Simulation summary

With r2SCAN meta-GGA, we obtain for hexagonal CdS [#186] a calculated band gap of 1.59 eV. Measurements on CdS (wurtzite, zincblende) find a band gap of 2.42 eV (300 K, direct).
Calculations on Ca2SnTiO6 [P4/mmm] with MACE-MPA-0 (machine-learned potential) yield a volume of 12.6 Å³/atom.
With DFT (PBE), we obtain for In3Cu5O4 [Pm] (at 3 GPa) a density of 6.498 g/cm³, a mean distance to the nearest neighbour of 1.965 Å, a shortest distance from Cu to its first shell of neighbours of 1.830 Å, a longest distance from Cu to its first shell of neighbours of 1.952 Å and a change in volume of -11.80 %.
Calculations on orthorhombic Sb₂Te₃ [#62] (+2.4% uniaxial strain along [001], other dimensions held) with PBE+D3(BJ) yield a mean distance to the nearest neighbour of 2.905 Å, a shortest distance from Te to its first shell of neighbours of 2.849 Å and a longest distance from Te to its first shell of neighbours of 3.335 Å.